First-principles data

Within r²SCAN+rVV10, rhombohedral BiIn4SnSe8 (space group No. 160) is found to have a mean Bader atomic volume of bismuth of 24.7 Å³, a mean Bader atomic volume of indium of 19.7 Å³, a mean Bader atomic volume of tin of 29.9 Å³ and a mean Bader atomic volume of selenium of 33.9 Å³.

Within r²SCAN + SOC, BaPb2HgF8 (space group Pmmm) is found to have a SOC-corrected r2SCAN band gap of 2.96 eV.

monoclinic Ca2In3Sn4 (space group No. 12) was studied in DFT (r2SCAN), where its absorption cross section per unit volume of a small sphere in water from 400 to 700 nm equals 9.1 μm²/μm³ and its absorption cross section per unit volume of a small sphere in water from 700 to 1350 nm equals 2.9 μm²/μm³.

Within DFT (r2SCAN), orthorhombic Co5Ge3 (space group No. 63) is found to have a shortest Co–Ge bond length of 2.29 Å and a smallest cobalt–cobalt separation d_min of 2.39 Å.

Within DFT (r2SCAN), tetragonal ZrTiRh4Zn2 (space group No. 123) (remark: metallic, and in good metals electrons carry most of the heat) is found to have a Pugh ratio (K/G) of 2.43, a longitudinal wave speed c_L of 5.66 km/s, a transverse acoustic velocity of 2.92 km/s, an average sound velocity of 3.27 km/s, a Debye temperature θ_D of 398 K and a minimum lattice contribution to the thermal conductivity of 1.1 W/m·K.

trigonal ScPd3Ga2 (space group No. 164) was studied in DFT (r2SCAN), where its average Sc Bader charge equals 1.63 e, its average Pd Bader charge equals -0.79 e and its average Ga Bader charge equals 0.37 e.

orthorhombic Ti6NbRh5 (space group No. 71) was studied in DFT (r2SCAN), where its CIE L* equals 82, its a* coordinate in CIELAB color space equals -2, its colour coordinate b* equals 10 and its C* equals 10.

rhombohedral Cs6BaI8 (space group No. 148) was studied in r²SCAN+rVV10, where its absolute value of the nuclear quadrupole coupling constant of barium equals 3.43 MHz and its highest Ba NQR frequency equals 1.71 MHz.

Within DFT (r2SCAN), hexagonal YZrNi8B2 (space group No. 191) is found to have a heat of formation of -0.45 eV per atom.

tetragonal La2AgAu4Ga3 (space group No. 115) was studied in DFT (r2SCAN), where its DOS at E_F with SOC equals 0.50 per eV per atom.

tetragonal B2AsP (space group No. 115) was studied in DFT (r2SCAN), where its splitting of the top two valence bands equals 0.00 eV.

Within r²SCAN + SOC, monoclinic AgBi3O6 (space group No. 14) is found to have a spin splitting of the valence band of 0.00 meV, a linear-in-k valence-band spin-splitting parameter of 0.00 eV Å, a spin-orbit-induced spin splitting in the conduction band of 0.00 meV and a spin-splitting coefficient α for conduction electrons of 0.00 eV Å.

Within DFT (r2SCAN), orthorhombic CrFe4 (space group No. 69) is found to have an interband ε_2 at 0.5 eV of 60, an interband ε_2 at 0.75 eV of 54, an interband ε_2 at 1 eV of 42, an interband ε_2 at 1.25 eV of 36, an interband ε_2 at 1.5 eV of 29 and an interband ε_2 at 2 eV of 24.

hexagonal Hf4InC2Se (space group No. 187) was studied in DFT (r2SCAN), where its Hf 5d orbital occupancy per atom equals 2.9, its E_F-referenced center of mass of the occupied Hf 5d partial DOS equals -3.37 eV, its In 5s orbital occupancy per atom equals 1.2, its E_F-referenced center of mass of the occupied In 5s partial DOS equals -5.47 eV, its In 5p orbital occupancy per atom equals 2.2 and its E_F-referenced center of mass of the occupied In 5p partial DOS equals -2.54 eV.

monoclinic CrNbSe4S (space group No. 11) was studied in r²SCAN+rVV10, where its heat of formation equals -0.83 eV per atom.

cubic V15Rh (space group No. 221) was studied in DFT (r2SCAN), where its average V Bader charge equals 0.12 e and its average Rh Bader charge equals -1.84 e.